Q: What does DFT (r2SCAN) give for O_i defect in amorphous In-Ga-Zn oxide, cation ratio In:Ga:Zn = 2:3:1 (site whose q = 0 relaxed structure is a peroxide, cation distances 1.97 Å (Ga), 2.33 Å (In) and 2.57 Å (In) for one O, 2.28 and 2.43 Å (both In) for the other, n-type limit with EF at the CBM, ½O₂ reservoir) (remark: a learned potential made the glass; not checked against measurements, and a related check on crystals missed; a single hole may be bound too weakly; one site in one model)?
A: The formation energy at charge -1 is -0.21 eV.

Task: estimate the rev-vdW-DF2 result for NiCl adsorbed on Al-terminated Ni2Al3(10-11) (remark: this method missed its lab check).
Answer: E_form (ref. Ni(s), HCl(g), H₂(g)) -2.26 eV

Task: estimate the rev-vdW-DF2 result for Hf(CH3)Cp2 adsorbed on Si-terminated HfSi(210) (axes b < c < a) (remark: this method missed its lab check).
Answer: E_form (ref. Hf(s), CH₄(g), H₂(g)) 8.84 eV

Task: estimate the HISS result for H interstitial near the amorphous HfO₂/amorphous Al₂O₃ interface (depth of 5.8 Å in amorphous HfO₂ from interface 1, 1 O neighbor(s) in charge state +1, 3 Hf neighbor(s) in charge state -1, EF = E_VBM of a-HfO₂, referenced to molecular H₂) (remark: one site in one model; its depth differs with its charge; not checked against measurements).
Answer: formation energy of the defect with charge q = -1 5.51 eV

Q: What does RPBE//rev-vdW-DF2 give for Hf(CpH)Cl2 adsorbed on Hf/N-terminated HfN(100) (remark: the same calculation in rev-vdW-DF2 missed its lab check)?
A: The E_f (vs. Hf(s), CH₄(g), HCl(g), H₂(g)) is 1.93 eV.

Task: estimate the RPBE//rev-vdW-DF2 result for RhCl(CO) adsorbed on Rh(211) already carrying 5.6 CO adsorbates per square nanometre (supercell area of 1.07 nm²) (remark: the same calculation in rev-vdW-DF2 missed its lab check on clean surfaces; an adsorbed state may be short-lived).
Answer: formation energy relative to Rh(s), CH₄(g), H₂O(g), HCl(g) and H₂(g) 1.46 eV and coverage-induced change in adsorption energy from the clean surface (positive if weaker) 1.03 eV

Task: estimate the rev-vdW-DF2 result for Ir(cyclo[CH2CHCHCHCHCH])(MeCp) adsorbed on Ir(100) (remark: this method missed its lab check; a bond is so stretched that an adsorbate may be little more than its pieces; an adsorbate's ring lies on the surface, and has nearly left its metal).
Answer: E_form (ref. Ir(s), CH₄(g), H₂(g)) 8.37 eV

Task: estimate the hybrid DFT (HSE06) result for a Ga vacancy near the GaN(0001)/HfO₂ interface (GaN/HfO₂, Ga-polar (0001) GaN at interface 1, 3.5 Å into GaN, 4×N coordination, EF at VBM of GaN, against α-Ga) (remark: one site in one model; a broken-symmetry spin state; a hybrid's energy for a metal is a doubtful reference; not checked against measurements).
Answer: formation energy of the defect with charge q = 0 7.47 eV

Task: estimate the hybrid DFT (HSE06) result for Al on Si's site near the interface of SiO2 on the polar faces of 4H-SiC (1.4 Å into the 4H-SiC from interface 2, the C face, (000-1), of 4H-SiC against SiO2, at a site bonded to 4 C, Fermi level at the VBM of 4H-SiC, against fcc Al and Si) (remark: one site in one model; includes a wider rearrangement of the stack; a hybrid's energy for a metal is a doubtful reference; not checked against measurements).
Answer: formation energy of the defect with charge q = +1 2.65 eV

Task: estimate the optB88-vdW//rev-vdW-DF2 result for an adsorbed H atom on Si-terminated tetragonal WSi₂(112) in the presence of preadsorbed Cl (4.8 atoms nm⁻²) (supercell area of 1.24 nm²) (remark: the same calculation in rev-vdW-DF2 missed its lab check on clean surfaces).
Answer: ΔEf (vs. H₂(g)) -0.21 eV and coverage-induced change in adsorption energy from the clean surface (positive if weaker) 0.37 eV

Q: What does r²SCAN+rVV10//rev-vdW-DF2 give for CH₃C(CH₂)N on Si-precovered (16.1 nm⁻²), Si-terminated CoSi₂(111) (supercell area of 1.12 nm²) (remark: the same calculation in rev-vdW-DF2 missed its lab check on clean surfaces)?
A: The formation energy E_f with respect to gaseous CH₄, NH₃ and H₂ is 2.78 eV and the coverage-induced change in adsorption energy from the clean surface (positive if weaker) is 0.43 eV.

Task: estimate the rev-vdW-DF2 result for BH₂ adsorbed on Mo(110) already carrying 2.7 N(CH₃)₂ adsorbates per square nanometre (supercell area of 1.12 nm²) (remark: this method missed its lab check on clean surfaces).
Answer: ΔE_form (ref. BH₃(g) and H₂(g)) -2.53 eV and coverage-induced change in adsorption energy from the clean surface (positive if weaker) -0.07 eV